Calculated properties

r2SCAN run on Eu6ZnIn [P-6m2] finished: largest single-site spin moment (m_max) = 7.163 μ_B
HSE06 run on La₂YLuO₆ [Pm], biaxially strained by -1.6% in the (100) plane finished: computed minimum vertical band gap = 5.650 eV
PBEsol run on cubic perovskite CdZrO₃ finished: lowest optical phonon frequency at Γ (imaginary shown as negative) = -252.2 cm⁻¹
SevenNet-0 (machine-learned potential) run on Cu₂AsBr [P3m1], ε = +3% along [11-20], all other strain components zero finished: total energy per atom referenced to zero strain = 2.590 meV atom⁻¹, uniaxial stress (tension positive) = 1.307 GPa
PBEsol run on CaCN₂ [R-3m], biaxially strained by +1% in the (0001) plane finished: c-axis length = 14.70 Å, mass density = 2.290 g/cc, average nearest-neighbor distance = 1.541 Å, min. C–1NN distance = 1.235 Å, longest C–neighbour distance in the first coordination sphere = 1.235 Å, lattice strain perpendicular to the (0001) planes = -0.539 % [experimental value: unstrained CaCN2 (F5_1 type, R-3m): a = 3.68, c = 14.88 Å; unstrained CaCN2 (R-3m): density 2.29 g/cm³ (given as specific gravity)]
PBEsol run on MgZn2Te3 [Cm], +2% uniaxial strain along [100] finished: lowest optical phonon frequency at Γ (imaginary shown as negative) = 37.39 cm⁻¹
LDA+U run on Li₂FeO₃ [Cmc2₁], biaxially strained by +1% in the (100) plane finished: computed minimum vertical band gap = 0.887 eV
MACE-MPA-0 (machine-learned potential) run on Fe₂Ni [Cmme] finished: volume = 12 A^3/atom